DFT results

Mo (space group Im-3m), C-N pair (interstitial C and interstitial N), 108-site supercell, 3.66 Å apart, sharing 1 host neighbour, C beside 6 Mo, N beside 6 Mo
functional: PBEsol on rescaled r²SCAN geometries
remark: not checked against measurements; the interaction reaches far, so further shells and periodic images may matter
pair binding energy (positive when binding is favorable): 0.373 eV